Simulation summary

a single Cl-for-O substitution in an amorphous oxide with cation composition In:Ga:Zn = 3:2:1 (mean over sites, Fermi level at the conduction band minimum, against ½Cl2 and ½O2) was studied in HSE06 (relaxed in HSE06) (remark: a learned potential made the glass; not checked against measurements; some of its traps are shallow in r2SCAN, and may ionise in a larger cell), where its formation energy (charge -1) equals 3.60 eV. Within transition-state theory on optB88-vdW//r2SCAN+rVV10, tetrakis(ethylmethylamido)hafnium adsorbed on a full inhibitor layer of 3-hexyne (bound by hexyne → C6H9* + ½ H2; 3.2 per nm²) on bare Ru(0001) (1.57 nm² cell, gas at 10 Pa) (remark: not checked against measurements; with estimated vibrations) is found to have a log10 of the equilibrium fractional coverage by the intact molecule, ignoring reactions (250 °C) of -7.2.